- CdMnCl4 [C2/m], sheet, 2 layers: LDA (remark: doubtful) effective mass of electrons 1.01 m0
- Mo3MnAl2(110) surface [P4mm], film thickness 4.4 Å: GGA-PBEsol (remark: doubtful) N(E) within ~0.2 eV of EF 0.933 states/eV per atom
- Pd2Si [I4/mmm], substitutional gold impurity at the palladium site (Au_Pd), +1.5% biaxial strain in the (001) plane, 1/16 doping: MS2 N(E) within ~0.4 eV of EF 0.433 states/eV per atom
- In3P2Sb(100) surface [I-4m2], film thickness 8.6 Å: GGA-PBEsol mean NN distance 2.579 Å, height difference between the highest and lowest nuclei in the film 7.156 Å, shortest interatomic distance 2.511 Å
- tetragonal SrSnO3 [I4/mcm]: GGA-PBE (remark: doubtful) harmonic mean of the directional hole effective masses 1.910 m0
- Hf2Ti3CN4 [R3m], neutral nitrogen-on-carbon antisite defect (N_C), 40-atom simulation cell: TPSS N(E) within ~0.4 eV of EF 0.336 states/eV per atom
- Na7Al3O8 [P-1]: r²SCAN heat of formation -2.4 eV atom⁻¹
- CuFeI4 [P2/m], sheet, N = 2 layers: LDA electron work function 5.6 eV
- Ti2VCN2 [P3m1], neutral nitrogen vacancy (Vac_N) (next to 6 Ti), 24-atom supercell, referenced to the pure elements: r²SCAN (remark: doubtful: it includes the strain energy of another functional's geometry) E_f 3.1 eV
- PdAu4Cu3Sn4 [C2/m]: r²SCAN cell parameter a 5.807 Å, cell parameter along the b axis 13.02 Å, lattice parameter c 5.823 Å
- CoNi4Si10 [Immm]: vdW-DF-cx N(E) within ~0.4 eV of EF 0.217 states/eV per atom
- ScP(11-20) surface [P6_3/mmc], film thickness 3.7 Å: GGA-PBEsol EA 4.4 eV
- DyNiSb(110) surface [F-43m], film thickness 4.4 Å: MACE-MPA-0 (machine-learned potential) γ_surf 1.1 J/m²
- Na9Sb2P [C2/m], substitutional sulfur impurity at the antimony site (S_Sb), site fraction 1/4: GGA-PBE (remark: doubtful: it includes the strain energy of another functional's geometry) substitution energy E_sub -0.3 eV
- SnSb2Te4 [R-3m], sheet, 2 layers: LDA E_vac − E_VBM 4.8 eV
- Ga5AlP6(010) surface [Cm], film thickness 5.8 Å: HSE06@PBE computed smallest direct gap 1.124 eV